crystal & system & theory & remark & harmonic ΔG_ads at 200 °C, 10 Pa [eV] & harmonic ΔG_ads at 300 °C, 10 Pa [eV] & harmonic ΔG_ads at 400 °C, 10 Pa [eV] \\
\hline
SiH3I adsorbed on the ScSi (010) face terminated by scandium and silicon (c axis shortest, b axis longest) & - & rev-vdW-DF2 & this method missed its lab check on binding energies; a pose with a barely broken bond is lower; some starts fell apart, so it may be short-lived & -0.70 & -0.46 & -0.21 \\
CH3CHCHC(CH3)O adsorbed on Al/Cu-terminated η2-CuAl(001) (axes b < c < a) & - & RPBE//rev-vdW-DF2 & the same calculation in rev-vdW-DF2 missed its lab check on binding energies & -0.12 & 0.18 & 0.48 \\
CH3CHCH2 adsorbed on Al-terminated D023-ZrAl3(110) & - & rev-vdW-DF2 & this method missed its lab check on binding energies & 0.35 & 0.61 & 0.87 \\
adsorbed C2H6 on Ir(100) & - & optB88-vdW//rev-vdW-DF2 & the same calculation in rev-vdW-DF2 missed its lab check on binding energies & 0.60 & 0.79 & 0.98 \\
surface-bound AlH2F on aluminum-terminated NiAl(100) & - & rev-vdW-DF2 & this method missed its lab check on binding energies & -1.32 & -1.07 & -0.82 \\
AlFI2 adsorbed on Al-terminated Ni2Al3(10-11) & - & RPBE//rev-vdW-DF2 & the same calculation in rev-vdW-DF2 missed its lab check on binding energies & -0.62 & -0.36 & -0.09 \\
CH3I/MoSi2(110) (tetragonal phase, Mo/Si-terminated) & - & rev-vdW-DF2 & this method missed its lab check on binding energies & 0.09 & 0.32 & 0.54 \\
adsorbed Pt(CH3)2(CO)2 on Pt(111) & - & rev-vdW-DF2 & this method missed its lab check on binding energies & -1.31 & -1.02 & -0.73 \\
adsorbed SiI4 on the silicon-terminated (210) surface of HfSi (indexed with b < c < a) & - & rev-vdW-DF2 & this method missed its lab check on binding energies; an adsorbate has partly split; a pose with a barely broken bond is lower; some starts fell apart, so it may be short-lived & -2.20 & -1.95 & -1.70 \\
cyclic surface species cyclo[CH2CH2CH2CH2CHCH] on the mixed aluminum/ruthenium-terminated RuAl(110) face & - & optB88-vdW//rev-vdW-DF2 & the same calculation in rev-vdW-DF2 missed its lab check on binding energies & 0.00 & 0.26 & 0.52 \\
SiH3N(CH3)2* on Co/Si-terminated CoSi2(110) & - & optB88-vdW//rev-vdW-DF2 & the same calculation in rev-vdW-DF2 missed its lab check on binding energies; an adsorbed state has a lower form, perhaps behind a barrier & 0.43 & 0.70 & 0.98 \\
cod adsorbed on Al/Cu-terminated θ-CuAl2(101) & cod: 1,5-cyclooctadiene & r2SCAN+rVV10//rev-vdW-DF2 & the same calculation in rev-vdW-DF2 missed its lab check on binding energies & 0.53 & 0.78 & 1.02 \\
CH2CHCCH adsorbed on Rh(100) & - & rev-vdW-DF2 & this method missed its lab check on binding energies & -2.72 & -2.42 & -2.12 \\
SiCl3CH3* on Si/Ti-terminated Ti5Si3(0001) & - & r2SCAN+rVV10//rev-vdW-DF2 & the same calculation in rev-vdW-DF2 missed its lab check on binding energies; run without spin, with rev-vdW-DF2's change with spin added; the program warned about an electronic state & 0.19 & 0.44 & 0.69 \\